Simulation summary

Compound & Symmetry & System & Theory & Remark & E$_{step}$ per period along the step [meV] & Step formation energy β per unit length [meV/Å] \\
\hline
Ru & P63/mmc & step along [-12-10] on the (10-10) surface, unreconstructed, terrace ending in a close pair of planes, one layer high, from the vicinal (30-31) surface with terraces 12.7 Å wide, lowest-energy edge termination in PBEsol, whose least coordinated atom is Ru with 8 neighbours & RPBE on rescaled PBEsol geometries & the same calculation in r2SCAN+rVV10 missed its lab check & 219 & 80.2 \\